Computed values

* C12H8FN2O2V (P-1): r2SCAN+rVV10 shifted to the HSE06 gap zero-frequency electronic refractive index 1.99, optical permittivity ε_opt 3.96, 589 nm refractive index 2.09, optical birefringence (λ → ∞) 0.490, double refraction for 589 nm light 0.591, Abbe number (ν_d) 12
* RhLaGeO (P4/nmm): r²SCAN perceptual lightness L* 74, a* value -5, CIE b* 8, chroma C* 9